Calculated properties

r²SCAN run on Rb₂NaMnO₄ (P2₁/m, monoclinic), (010) facet, 5.9 Å film finished: ionization energy = 3.5 eV
OFR2 run on LaPtAs (P6₃/mmc, hexagonal), neutral V_La, 24-atom cell, from the pure elements (remark: doubtful: it includes the strain energy of another functional's geometry) finished: formation energy E_f = 5.1 eV
TM run on Ta₃Al, (010) surface slab, about 10 Å thick (on the ordered crystal's own axes) finished: theoretical energy gap = 0.0 eV
r²SCAN run on GeSi₅ (Amm2, orthorhombic), C_Ge, 1 in 12 finished: theoretical width of the largest electronic gap close to E_F = 0.560 eV, theoretical HOMO-LUMO energy gap ΔE_HL = 0.560 eV
GGA-PBEsol run on In₄Al₄S₇I (P1, triclinic), close pair (remark: doubtful) finished: pair interaction energy (negative = attractive) = 0.404 eV
r²SCAN run on CaNb6Sn6 (P6/mmm), Bi substituting for Sn (site 2 of 3), 1 in 18 finished: density of states within about 0.4 eV of the Fermi energy = 0.450 states/eV per atom
r²SCAN run on LiInPb2O6 (R3), neutral In-on-Pb antisite (site 2 of 2), 30-atom cell, from the pure elements finished: formation energy E_f = -0.1 eV
HSE run on ZrTi₃Te₈, two-dimensional structure finished: E_vac − E_CBM = 4.8 eV